Hg$_3$Cd$_2$ZnTe$_6$ (P3m1, trigonal) was studied in PET-MAD-S 1.6+D3(BJ) (machine-learned potential), where its volume equals 33.6 Å³/atom.

Mo$_5$Ti$_2$Ta (I4/mmm, tetragonal) was studied in DFT-HSE06, where its volume equals 15.7 Å³/atom.

Within PET-OMat-S (machine-learned potential), TiZrSb$_2$ (R$\bar{3}$m, rhombohedral) is found to have a volume of 23.5 Å³/atom.

Sn$_2$Si$_2$Ge (R3m, rhombohedral) (-2.4% uniaxial deformation along [0001]) was studied in DFT-r2SCAN, where its volume equals 25.9 Å³/atom.

Within rev-vdW-DF2, W$_3$Mo (Immm, orthorhombic) is found to have a volume of 15.8 Å³/atom.

ScRhS (F-43m) was studied in DFT-r2SCAN, where its volume equals 17.1 Å³/atom.

Within MACE-MPA-0 (machine-learned potential), GaIn$_2$AlPSb$_3$ (Pm, monoclinic) is found to have a volume of 30.6 Å³/atom.

RuPb4P4 (P1) was studied in SOGGA11, where its volume equals 24.0 Å³/atom.

Within rev-vdW-DF2, AlSe (P6$_3$/mmc, hexagonal) is found to have a volume of 20.5 Å³/atom.

Bi$_2$Pd$_8$PtNi (C2/m, monoclinic) (under 3 GPa) was studied in r2SCAN+SOC, where its volume equals 15.8 Å³/atom.

Within PET-MAD-S 1.6 (machine-learned potential), MgSrNI (P$\bar{3}$m1, trigonal) is found to have a volume of 22.0 Å³/atom.

Within HSE03, GaNi$_4$Sc (Cmmm, orthorhombic) is found to have a volume of 13.1 Å³/atom.

Within DFT-PBEsol, SrMn2Sb2 (P-3m1) (remark: not the ground state) is found to have a volume of 24.8 Å³/atom.

Within DFT (LDA), rhombohedral AlBiO$_3$ is found to have a volume of 10.6 Å³/atom.

Al3BN2P2 (P-4m2) (at 4 GPa) was studied in PET-OMAD-S+D3(BJ) (machine-learned potential), where its volume equals 12.2 Å³/atom.

AgLiC$_2$ (P$\bar{6}$m2, hexagonal) was studied in DFT-r2SCAN, where its volume equals 16.4 Å³/atom.

Within MACE-MPA-0+D3(BJ) (machine-learned potential), ZrS$_2$ (R$\bar{3}$m, rhombohedral) (biaxially strained by +2% in the (0001) plane) is found to have a volume of 23.0 Å³/atom.

Within DFT-r2SCAN, ZnSc$_2$Mg (P4mm, tetragonal) is found to have a volume of 21.1 Å³/atom.

MoTa$_5$ (P$\bar{3}$m1, trigonal) was studied in DFT-PBEsol, where its volume equals 17.2 Å³/atom.

BaFr$_2$Cl$_4$ (I4/mmm, tetragonal) was studied in DFT-PBEsol, where its volume equals 43.4 Å³/atom.

Mn2Co4Al3In3 (I4/mmm) was studied in DFT-PBEsol (remark: doubtful: two programs disagree under PBEsol), where its volume equals 13.5 Å³/atom.

Within PET-OMat-S (machine-learned potential), MgBaO$_2$ (P3$_1$21, trigonal) is found to have a volume of 17.6 Å³/atom.

Within DFT-PBEsol, Pt$_5$Co$_4$ (I4/mmm, tetragonal) is found to have a volume of 13.2 Å³/atom.

Within DFT (LDA), Cu$_5$Ni (C2/m, monoclinic) is found to have a volume of 10.6 Å³/atom.

Within PET-MAD-S 1.6 (machine-learned potential), InAu (P4/nmm, tetragonal) is found to have a volume of 21.9 Å³/atom.

Within rVV10, SnSrBr$_4$ (P2/m, monoclinic) is found to have a volume of 35.3 Å³/atom.

Mn$_2$HfO$_6$ (P$\bar{3}$1m, trigonal) was studied in r2SCAN+rVV10 (remark: not the ground state), where its volume equals 10.2 Å³/atom.

Within DFT-r2SCAN, La$_2$GeMoO$_8$ (I$\bar{4}$, tetragonal) (biaxially strained by +2.4% in the (001) plane) is found to have a volume of 14.0 Å³/atom.

Within PBE0, Nb$_3$TaAs$_4$O$_4$ (Cm, monoclinic) is found to have a volume of 19.9 Å³/atom.

Within rMS-RPBEl, LiLa2CuO2S2 (P-4m2) is found to have a volume of 17.3 Å³/atom.

GaIn$_3$ScN$_5$ (R3m, rhombohedral) (biaxially strained by -1.5% in the (0001) plane) was studied in DFT-PBEsol, where its volume equals 14.1 Å³/atom.

Within DFT-r2SCAN, Al$_3$GaN$_4$ (R3m, rhombohedral) (biaxially strained by -1% in the (0001) plane) is found to have a volume of 10.5 Å³/atom.